Simulation summary

## elementary step Ni(CH<sub>2</sub>CHCH<sub>2</sub>)<sub>2</sub>* → Ni(CH<sub>2</sub>CHCH<sub>2</sub>)* + CH<sub>2</sub>CHCH<sub>2</sub>* over the Si termination of NiSi<sub>2</sub>(111) in the presence of preadsorbed hydrogen (7.8 atoms/nm²), supercell area of 1.15 nm²
harmonic transition-state theory on r2SCAN+rVV10//rev-vdW-DF2 results
remark: the same calculation in rev-vdW-DF2 missed its lab check on clean surfaces' barriers; the layer rearranges into a higher form than its reference, and a lower one may exist; may be too fast, as any rise to the separated fragments isn't counted
log10 k<sub>fwd</sub> (s⁻¹) at 200 °C: 10.1
log10 k<sub>fwd</sub> (s⁻¹) at 300 °C: 10.8
log10 k<sub>fwd</sub> (s⁻¹) at 400 °C: 11.2

## adsorbate-free Cu(100), Xe atom (bonded to Cu of the surface) of reacted XeF2 (split into Xe (on Cu) and 2 × F (on Cu)), coverage = 0.99/nm2
r2SCAN+rVV10 results
remark: other products may be lower
Xe–Cu(surf) bond length: 3.10 Å
height h above the top non-H atom of the adsorbate-free slab: 3.1 Å

## CH<sub>3</sub>CH<sub>2</sub>I(ads) → CH<sub>2</sub>CH<sub>2</sub>I(ads) + H(ads) on Mo(110) at a N(CH<sub>3</sub>)<sub>2</sub> precoverage of 4.5 nm⁻², supercell area of 1.12 nm²
rev-vdW-DF2 results
remark: the layer rearranges into a higher form than its reference, and a lower one may exist; a lower path, on which other bonds change too, may exist; a reactant or product has no intact minimum
breaking C-H bond distance at the TS: 1.47 Å
modulus of the imaginary harmonic frequency of the transition structure on a rigid slab: 1057 cm⁻¹
net QTAIM charge on the adsorbate in the transition state: -0.48 e
ZPE correction to the forward barrier: -0.15 eV

## amorphous In-Ga-Zn oxide (In:Ga:Zn = 1:3:6), O atom (neighbours Ga at 1.82 Å (which has 4 O), Zn at 1.98 Å (4 O), In at 2.06 Å (4 O)), defect-free, quenched sample 7, 1 eV broadening, energy scale calibrated to ZnO's measured peak
r2SCAN with half a core hole results
remark: such values missed their lab check; a learned potential made the glass
rising-edge energy at 0.25 Mb in the O K-edge absorption spectrum: 531.83 eV
centroid energy of the O K-edge absorption spectrum between 528 and 548 eV: 538.75 eV
energy of the sole O K-edge XANES peak: 536.0 eV

## O vacancy close to the GaN(0001)/Al<sub>2</sub>SiO<sub>5</sub> interface, 5.0 Å into the amorphous Al2SiO5 from interface 1, the Ga face, (0001), of GaN against Al2SiO5, total charge 0, reaction: the O vacancy + H2 → 2 H on its cations
HISS results
remark: one path at one site in one model; may include a change elsewhere in the stack; not checked against measurements
forward activation energy: 1.94 eV
reverse barrier: 2.67 eV
energy of reaction (final minus initial state): -0.73 eV

## Al(CH<sub>3</sub>CH(CH<sub>2</sub>)CH<sub>3</sub>)2(Cp)* → Al(CH<sub>3</sub>CH(CH<sub>2</sub>)CH<sub>3</sub>)(Cp)* + CH<sub>3</sub>CH(CH<sub>2</sub>)CH<sub>3</sub>* on the Al/Co-terminated CoAl(110) surface
harmonic transition-state theory on rev-vdW-DF2 results
remark: this method missed its lab check on barriers; an adsorbate's ring lies on the surface, and has nearly left its metal
log10 k<sub>fwd</sub> (s⁻¹) at 200 °C: 8.4
log10 k<sub>fwd</sub> (s⁻¹) at 300 °C: 9.1
log10 k<sub>fwd</sub> (s⁻¹) at 400 °C: 9.6

## reaction cyclo[CH(Si)CHCHCHCH]* → (Cp)* + Si* on Ni/Si-terminated NiSi(010) (axes b < a < c)
rev-vdW-DF2 results
remark: this method missed its lab check
E<sub>a</sub> from the adsorbed reactant: 0.47 eV

## reaction Ru(C2H5)Cp(CO)2* → Ru(C2H4)Cp(CO)2* + H* on Ru(10-15) precovered with 8.9 O per nm², supercell area of 1.69 nm²
rev-vdW-DF2 results
remark: the layer has a lower arrangement that the search missed; the layer rearranges into a higher form than its reference, and a lower one may exist; the search may have missed a lower arrangement of the layer; further bonds break past the saddle
breaking C-H bond distance at the TS: 1.65 Å
modulus of the imaginary harmonic frequency of the transition structure on a rigid slab: 629 cm⁻¹
net QTAIM charge on the adsorbate in the transition state: 0.06 e
ZPE correction to the forward barrier: -0.16 eV

## 4H-SiC, Os on the Si site (OsSi), 4H polytype, charge -1, spin 1/2, on the hexagonal site of Si, about Cs symmetry, nucleus: C with 3 Si at 1.83 to 1.84 Å and 1 Os at 2.06 Å, 2.06 Å from the atom with the most spin
PBEsol on HSE06 geometries results
¹³C Fermi contact term a: 4.80 MHz
dipolar ¹³C hyperfine coupling constant T (A∥ = a<sub>iso</sub> + 2T): 4.95 MHz
N↑ − N↓ in the atom's Voronoi cell: 0.062 electrons

## cubic TiN [Fm-3m], freestanding [111]-oriented nanowire, 0.63 nm in diameter,, longitudinal transport at 300 K, one 24-atom Ti<sub>12</sub>N<sub>12</sub> unit per period
PBEsol on rescaled r2SCAN geometries results
remark: not checked against measurements
conductance in the ballistic limit: 1.40 G₀
area-normalized ballistic conductance: 0.355 ×10¹⁵ S/m²
ballistic G/A as a fraction of the bulk value: 0.266
σ/σ<sub>bulk</sub> in the constant relaxation time approximation with τ = τ<sub>bulk</sub>: 0.0739
relative contribution of the majority spin channel to the total ballistic conductance: 38 %

## amorphous Ga-Zn oxide (Ga:Zn = 1:2), O atom (bonded to 1 Ga and 3 Zn; 3.49 Å from the defect) at an O vacancy (charge +2; the missing O was bonded to 2 Ga and 1 Zn; nearest metals Zn at 2.8 Å, Ga at 2.9 Å, Ga at 3.0 Å, Zn at 3.0 Å and Ga at 3.3 Å)
DFT-r2SCAN results
remark: such values missed their lab check; a learned potential made the glass; includes a lasting rearrangement of the glass
¹⁷O C_Q: 2.20 MHz
EFG asymmetry parameter η: 0.68

## bare monoclinic HfO2(-111), one impact of a neutral 50 eV Kr atom, incident along the normal, aimed at a point 0.1 Å from the highest Hf atom, on a line that passes 1.69 Å from O at the top and 0.10 Å from Hf 0.9 Å below the top, slab at 0 K
r2SCAN molecular dynamics results
remark: one trajectory, not a mean
Kr projectile depth at deepest penetration (from the topmost host atom, positive downward): -0.47 Å
nearest approach of the impinging particle to any hafnium atom: 1.51 Å
nearest approach of the impinging particle to any oxygen atom: 2.04 Å
largest recoil energy imparted to any one oxygen atom of the target: 7.48 eV
largest recoil energy imparted to any one hafnium atom of the target: 33.70 eV

## alpha-AlF<sub>3</sub> (01-12), 6-fold coordinated site, reaction AlCl2* + F* + HCl(g) → AlCl3* + HF(g) at a top Al atom (originally bonded to 6 F), 1.92 nm² supercell
RPBE//r2SCAN+rVV10 results
remark: not checked against measurements; a state may be metastable
ΔE<sub>uptake</sub> of the ligand: 1.05 eV

## CHCCHC adsorbed on Al/Cu-terminated θ-CuAl<sub>2</sub> (101) slab
rev-vdW-DF2 results
nearest-neighbour C_ads–Al_surf distance: 2.02 Å
nearest-neighbour C_ads–Cu_surf distance: 2.08 Å
longest C-C bond length in the adsorbate: 1.49 Å
length of the C–H bond in the adsorbed state: 1.10 Å

## migration of magnesium in the plane of the coincidence interface between Cu(111) and the Ti-terminated (111) face of TiN, periodic interface cell with 4:3 surface cells, 30° between the lattices, TiN strain -2.4% × -2.4%
RPBE results
remark: the same calculation in r2SCAN missed its lab check; an idealized interface
Mg_Cu–V_Cu pair migration barrier along [-101]: 0.60 eV
Mg_Cu–V_Cu pair migration barrier along [1-21]: 0.60 eV

## bare (0001)-oriented β-Si<sub>3</sub>N<sub>4</sub> surface, Co atom (bonded to 4 C and Co, and to N and Si of the surface) of intact adsorbed dicobalt hexacarbonyl tert-butylacetylene, coverage = 0.67/nm2
r2SCAN ΔSCF on r2SCAN+rVV10 geometries results
remark: not checked against measurements; the surface is metastable, as it has a lower form; partly dissociated, with a bond stretched by over 18%; at best metastable, as a reacted form is lower; a bond of the surface opens; less sure for a transition metal in a compound
core-level Co 2p3/2 binding-energy shift (relative to Co bonded to 5 C and Co in gaseous CCTBA): -1.44 eV
initial-state part of the Co 2p3/2 shift (relative to Co bonded to 5 C and Co in gaseous CCTBA): -0.28 eV
final-state (screening) part of the Co 2p3/2 shift (relative to Co bonded to 5 C and Co in gaseous CCTBA): -1.16 eV